Simulation summary

Within r2SCAN+rVV10, rhombohedral In7Ir9S24 [R3, #146] is found to have a volume of 18.7 Å³ per atom. BeGa2O4 [P21/m] was studied in r2SCAN, where its density equals 4.49 g/cm³ and its cohesive energy equals 5.26 eV/atom.